Cs3KRb2S6 [Imm2] by HSE06 hybrid DFT (remark: doubtful: it includes the strain energy of another functional's geometry) => energy of mixing ΔE_mix (reference states: CsRbS2 and CsKS2, both in space group Imm2) -0.027 meV atom⁻¹